Calculated properties

Mg2AsI (space group #160), (11-20) surface, d_slab = 11.2 Å by HSE06@PBE -> theoretical smallest valence-to-conduction band gap at the same k-point 1.959 eV
InGaS2 (space group P-3m1) by PBEsol+D3(BJ) -> theoretical smallest valence-to-conduction band gap at the same k-point 0.968 eV